Formula & Space group & Functional & Bulk modulus [GPa] \\
\hline
TiTc2Ga & Fm-3m & GGA-PBEsol & 221 \\
ZnAl2GeN4 & Pmn21 & r²SCAN & 199 \\